DFT results

Formula; Symmetry; System; Method; Remark; Result; experimental value
manganese metagermanate ilmenite; -; Ga-on-Mn substitution, 1 of 8 replaced; r2SCAN; doubtful: the moment doesn't fit the electron count, so bands are partly filled on this k-mesh; "theoretical widest gap near the Fermi level 1.353 eV; theoretical gap between filled and empty levels 0.000 eV"; -
orthorhombic BaSi₆N₈; Imm2, orthorhombic; C-on-N substitution (site 1 of 3), doped with 12.5% carbon; r2SCAN; -; "theoretical widest gap near the Fermi level 2.330 eV; theoretical gap between filled and empty levels 0.609 eV"; -
GeSi2N4; Cc; Ce substituting for Si (site 2 of 2), 1 in 8; LAK; -; "theoretical widest gap near the Fermi level 1.480 eV; theoretical gap between filled and empty levels 1.480 eV"; -
zinc-blende indium mononitride; -; neutral vacant N site, 32-atom supercell; r2SCAN; -; "theoretical widest gap near the Fermi level 1.230 eV; theoretical gap between filled and empty levels 0.000 eV"; undoped InN (zincblende, F-43m): band gap = 0.61 eV (direct)
rhombohedral strontium titanium trioxide (SrTiO₃); R3m, rhombohedral; Fe-on-Ti substitution, 1 of 7 replaced; HSE06; doubtful; theoretical widest gap near the Fermi level 2.445 eV; undoped SrTiO3 (perovskite): band gap = 3.2 eV (indirect, approximate)
trigonal W₃S₄Se₂; P3m1, trigonal; Cl-on-S substitution (site 2 of 4), 1 of 16 replaced; PBE+D3(BJ); -; "theoretical widest gap near the Fermi level 0.551 eV; theoretical gap between filled and empty levels 0.000 eV"; -
orthorhombic YScIn₂N₄; Pmm2, orthorhombic; -; r2SCAN; -; "theoretical widest gap near the Fermi level 1.883 eV; theoretical gap between filled and empty levels 1.883 eV"; -
tetragonal Al₃AsSb₂; P4̄m2, tetragonal; -; B3LYP; -; "theoretical widest gap near the Fermi level 1.877 eV; theoretical gap between filled and empty levels 1.877 eV"; -